First-principles data

- Cs2Pb2S3 (space group R32): r2SCAN meta-GGA formation energy from the elements -0.90 eV/atom
- Cs2CuSb (space group Cmme): HSEsol volume per atom 39.8 Å³ per atom
- potassium tetrachloromanganate(II) (K2MnCl4) (space group I212121): r2SCAN+U net magnetization 0.00 μB/atom
- Fe3Sb4O6F6 (space group R3m): r2SCAN+U volume per atom 15.0 Å³ per atom
- BaZn(CO3)2 (space group R-3m): r2SCAN meta-GGA computed band gap 3.85 eV
- SrCu2Sb2 (space group P4/nmm): r2SCAN+rVV10 shear modulus of elasticity 22 GPa, Young modulus 59 GPa
- lanthanum orthoantimonate (LaSbO4) (space group C2/c): r2SCAN meta-GGA computed band gap 3.11 eV
- Zr2N2Te (space group I4/mmm), compare: structure: DFT-LDA DFT-LDA bandgap E_g 0.00 eV